DFT results

## Ag2CdTiTe4 [I-42m, No. 121]
PBEsol results
remark: without LO-TO splitting
maximum zone-center phonon frequency (no LO-TO splitting): 273 1/cm

## Mg3Y6Al2In [Immm, No. 71], +4.5% [010]/[001] shear strain
PBEsol results
remark: without LO-TO splitting
maximum zone-center phonon frequency (no LO-TO splitting): 255 1/cm

## Al2CO [R-3m]
r2SCAN results
remark: without LO-TO splitting
maximum zone-center phonon frequency (no LO-TO splitting): 789 1/cm

## Ti2S [P63/mmc]
HSE06 results
remark: without LO-TO splitting
maximum zone-center phonon frequency (no LO-TO splitting): 372 1/cm

## iodine monobromide [P21/c, No. 14], pressurized to 4 GPa
HSE06+D3(BJ) results
remark: without LO-TO splitting
maximum zone-center phonon frequency (no LO-TO splitting): 252 1/cm

## ScAgCd2 [Fm-3m, No. 225]
HSE06 results
remark: without LO-TO splitting
maximum zone-center phonon frequency (no LO-TO splitting): 208 1/cm

## Ni2AuCu [Cmmm]
PBEsol results
remark: without LO-TO splitting
maximum zone-center phonon frequency (no LO-TO splitting): 274 1/cm

## Hf3Zr2S6Se4 [P3m1, No. 156], pressurized to 0.5 GPa
rVV10 results
remark: without LO-TO splitting
maximum zone-center phonon frequency (no LO-TO splitting): 325 1/cm

## ScNi4Cu [F-43m, No. 216], pressurized to 4 GPa
r2SCAN results
remark: without LO-TO splitting
maximum zone-center phonon frequency (no LO-TO splitting): 413 1/cm

## Rb2NbO3F [I4mm, No. 107]
SevenNet-0 (machine-learned potential) results
remark: without LO-TO splitting
maximum zone-center phonon frequency (no LO-TO splitting): 782 1/cm

## CuAu2 [C2/m, No. 12]
r2SCAN results
remark: without LO-TO splitting
maximum zone-center phonon frequency (no LO-TO splitting): 168 1/cm

## YCo2NiB [P4/mmm, No. 123], constrained to the YRh2NiB lattice
HISS results
remark: doubtful; without LO-TO splitting
maximum zone-center phonon frequency (no LO-TO splitting): 595 1/cm

## ordered ZnS0.5Se0.5 [P-4m2, No. 115], pressurized to 1.5 GPa
Stillinger-Weber (force field) results
remark: without LO-TO splitting
maximum zone-center phonon frequency (no LO-TO splitting): 461 1/cm

## Ir5Au [P4/mmm, No. 123]
SG4 results
remark: without LO-TO splitting
maximum zone-center phonon frequency (no LO-TO splitting): 205 1/cm

## spinel MgV2O4 [Fd-3m, No. 227], +3% biaxial (001) strain at constant perpendicular cell length
MACE-MPA-0 (machine-learned potential) results
remark: not the ground state; without LO-TO splitting
maximum zone-center phonon frequency (no LO-TO splitting): 530 1/cm

## NaAuSrSe2 [P2/c]
MACE-MPA-0 (machine-learned potential) results
remark: without LO-TO splitting
maximum zone-center phonon frequency (no LO-TO splitting): 225 1/cm

## InGa2N2As [P3m1], at 10 GPa
r2SCAN results
remark: without LO-TO splitting
maximum zone-center phonon frequency (no LO-TO splitting): 691 1/cm

## TlGeP [P3m1, No. 156]
HSE06 results
remark: without LO-TO splitting
maximum zone-center phonon frequency (no LO-TO splitting): 362 1/cm

## Zr3Pd4As4 [I-42m], on the lattice of Zr3Pd4Sb4
r2SCAN results
remark: without LO-TO splitting
maximum zone-center phonon frequency (no LO-TO splitting): 188 1/cm

## AgGeNO [Pmmn, No. 59]
HSE06 results
remark: doubtful: it relaxed to a cell whose proportions differ from the given one's by over 8%; without LO-TO splitting
maximum zone-center phonon frequency (no LO-TO splitting): 794 1/cm

## InAl3Ga3P4Sb3 [Cm, No. 8], under biaxial strain of -1.5% in the (001) plane
HSE06 results
remark: without LO-TO splitting
maximum zone-center phonon frequency (no LO-TO splitting): 442 1/cm

## Hf2TiS6 [P-3m1, No. 164], under biaxial strain of +2% in the (0001) plane
HSE06+D3 results
remark: without LO-TO splitting
maximum zone-center phonon frequency (no LO-TO splitting): 355 1/cm

## Pt2CuGa [P4/mmm, No. 123]
r2SCAN results
remark: without LO-TO splitting
maximum zone-center phonon frequency (no LO-TO splitting): 212 1/cm

## LaZrBi [P4/nmm, No. 129]
PBEsol results
remark: without LO-TO splitting
maximum zone-center phonon frequency (no LO-TO splitting): 199 1/cm